Calculated properties

Heusler Pd2ZrAl (Fm-3m, No. 225), (110) slab, top layer Pd2ZrAl, then Pd2ZrAl by r2SCAN meta-GGA => workfunction 3.89 eV
hexagonal La2O3 (P-3m1), Ge on La's site next to N on O's site by HSE06 hybrid DFT (remark: Ge_La–N_O(+5) may not be converged) => (5+/3+) charge transition level above the VBM 1.56 eV, (5+/3+) charge transition level below the CBM 3.75 eV